## ZrTiSi4 in F222, +1% uniaxial strain along [001]
PET-MAD-S 1.6 (machine-learned potential) results
energy relative to the unstrained cell: 1.198 meV/atom
uniaxial stress, positive in tension: 2.525 GPa

## O6Sr2TiZr in I4/m, (110) plane strained biaxially by +3%, remaining dimensions unchanged
rigid-ion Morse (force field) results
energy relative to the unstrained cell: 25.72 meV/atom
mean in-plane stress, positive in tension: 9.552 GPa

## NiRuSi2 in P21, (100) plane strained biaxially by +1.6%, remaining dimensions unchanged
PET-OMat-S (machine-learned potential) results
energy relative to the unstrained cell: 8.996 meV/atom
mean in-plane stress, positive in tension: 6.995 GPa

## dihafnium sulfide in P63/mmc, (11-20) plane strained biaxially by +1%, remaining dimensions unchanged
PET-OMat-S (machine-learned potential) results
energy relative to the unstrained cell: 3.729 meV/atom
mean in-plane stress, positive in tension: 3.009 GPa

## rock-salt scandium(III) nitride in Fm-3m, +1.2% (001) biaxial strain
PW91 results
energy relative to the unstrained cell: 4.179 meV/atom
mean in-plane stress, positive in tension: 4.830 GPa

## trititanium aluminide in P63/mmc, -0.5% uniaxial strain parallel to [0001]
EAM (force field) results
energy relative to the unstrained cell: 0.253 meV/atom
uniaxial stress, positive in tension: -0.950 GPa

## IrPd in R-3m, (0001) plane strained biaxially by +2.4%, remaining dimensions unchanged
PET-OMat-S (machine-learned potential) results
energy relative to the unstrained cell: 28.19 meV/atom
mean in-plane stress, positive in tension: 11.79 GPa

## delafossite CuO2Y in R-3m, +6.75% shear deformation between [0001] and [1-100]
PBEsol results
energy relative to the unstrained cell: 2.849 meV/atom
shear stress: 0.893 GPa